Computed values

## CoNiAl₂ [Imm2], neutral missing Co atom (v(Co)) (site 3 of 3), supercell size: 24 atoms
PBE results
remark: doubtful
net spin moment of the cell: 1.422 μB

## K3ClI2 [P-3m1], Te substituting for I, 1 in 8
PBEsol results
net spin moment of the cell: 1 μB
largest spin moment on one atom: 0.609 μB

## SiC [R3m], In substituting for Si, under +2% of biaxial strain in the (111) plane, 1 in 16
PBEsol results
remark: doubtful
net spin moment of the cell: 0.280 μB
largest spin moment on one atom: 0.042 μB

## Ti2Pt2SiGe [P-4m2], Ir substituting for Pt, 1 in 8
LDA results
remark: doubtful
net spin moment of the cell: 0.004 μB
largest spin moment on one atom: 0.000 μB

## Ta₂O₅ (ditantalum pentoxide) [C2/m], Sn on the Ta site (Sn(Ta)), Sn doping level: 25%
r2SCAN results
net spin moment of the cell: 1 μB
largest spin moment on one atom: 0.464 μB

## zinc-blende SiGe [F-43m], neutral Ge vacancy, 32-atom cell
LDA results
remark: doubtful: the moment doesn't fit the electron count, so bands are partly filled on this k-mesh
net spin moment of the cell: 0.658 μB
largest spin moment on one atom: 0.103 μB

## MgZn₂S₃ [P3m1], As on the S site (As(S)) (site 5 of 6), 1 of 24 replaced
PBEsol results
remark: doubtful: the moment doesn't fit the electron count, so bands are partly filled on this k-mesh
net spin moment of the cell: 0.778 μB
largest spin moment on one atom: 0.247 μB

## alpha-V2O5 [Pmmn], N substituting for O (1-fold site), 10% N
LDA results
net spin moment of the cell: 1 μB
largest spin moment on one atom: 0.819 μB